DFT results

rhombohedral Cu1 O6 Sn2 Zn1 (R3), pressure: 16 GPa by DFT-HSE06 -> net magnetization 0.10 μB/atom
cubic Ga2 Gd5 Ru3 (I213) by PBE+U -> net magnetization 3.60 μB/atom
monoclinic As2 Fe1 Li1 O7 (C2) by DFT-PBEsol -> net magnetization 0.45 μB/atom
hexagonal Re1 S4 Ti1 (P-6m2) by PBE+D3(BJ) -> net magnetization 0.08 μB/atom
trigonal Ge2 Pd3 Pt2 V3 (P3m1) by optB86b-vdW -> net magnetization 0.11 μB/atom
rhombohedral Au3 Co3 Sn2 (R-3m) by vdW-DF-cx -> net magnetization 0.42 μB/atom
RhCo (Fd-3m) by DFT-PBE -> net magnetization 1.11 μB/atom
tetragonal Ba2 Fe1 O6 Ta1 (P4/mmm) by LAK (remark: not the ground state) -> net magnetization 0.49 μB/atom